DFT results

| Crystal | Symmetry | Method | Remark | Formation energy per atom [eV atom⁻¹] |
|---|---|---|---|---|
| Pd₄GeSi | Pmn2₁ | PBEsol | - | -0.66 |
| PbHfCSe | P3m1 | rev-vdW-DF2 | - | 0.01 |
| Zr2Fe3Ga | P63/mmc | PET-OMat-S (machine-learned potential) | - | -0.38 |
| HoCo₅Si | P6₃/mmc | PBE | - | -0.22 |
| ZrIr4Hg | F-43m | PBE | doubtful: it includes the strain energy of another functional's geometry | -0.14 |
| MgZnGa4O8 | F-43m | SevenNet-l3i5 (machine-learned potential) | - | -1.95 |
| PbSnSSe | P4/mmm | r2SCAN | - | -0.53 |
| InSb₃SeTe₅ | Cm | r²SCAN+D3(BJ) | doubtful: it includes the strain energy of another functional's geometry | -0.12 |